formula & symmetry & functional & computed energy gap [eV] \\
\hline
Zn$_{6}$Au$_{2}$Pd & C2/m & HSE06 & 0.00 \\